[DFT-PBEsol] Cs3SbTe3 (R3m), Zn substituting for Sb, 1 in 4: calculated widest gap near the Fermi level = 1.199 eV, calculated gap between filled and empty levels = 0.000 eV
[DFT-PBEsol] ordered In0.625Al0.375N (#6), neutral In vacancy (site 2 of 4), periodic cell with 32 atoms (remark: doubtful): calculated widest gap near the Fermi level = 0.458 eV
[DFT-HSE06] wolframite indium tantalate (#13), H substituting for O (next to 1 In and 2 Ta), 6.25% H substitution: calculated widest gap near the Fermi level = 4.554 eV, calculated gap between filled and empty levels = 0.000 eV
[DFT-r2SCAN] Al2AsBi (I-42d), neutral As interstitial, 32-atom cell: calculated widest gap near the Fermi level = 0.471 eV, calculated gap between filled and empty levels = 0.000 eV